Simulation summary

crystal & space group & method & average volume per atom [Å3/atom] \\
\hline
MgAl2TiO6 & P-3m1 & r2SCAN meta-GGA & 10.8 \\